Computed values

shorted capacitor of tetragonal (P4mm) PbTiO₃ (001) on SrO-ended SrRuO₃(001) and under Ir(001), 17 cation planes thick, ending in TiO2, cubic perovskite SrRuO3 and fcc Ir strained to fit the film, abrupt single-domain model, polarized away from the top interface, at the interface that the polarization points toward by r2SCAN+rVV10 (remark: not checked against measurements) → areal density of Ti(film)–Sr(electrode) contacts 26.6 per nm², minimum Ti(film)–Sr(electrode) interatomic distance d_min 3.44 Å, mean interfacial bond length between film Ti and electrode Sr 3.44 Å, areal density of Pb(film)–Sr(electrode) contacts 6.6 per nm², minimum Pb(film)–Sr(electrode) interatomic distance d_min 4.00 Å, mean interfacial bond length between film Pb and electrode Sr 4.00 Å